Within r²SCAN+rVV10, B2 CoHf (Pm-3m, no. 221) is found to have a spin moment of Hf of 0.18 μB and a spin moment of Co of 1.42 μB.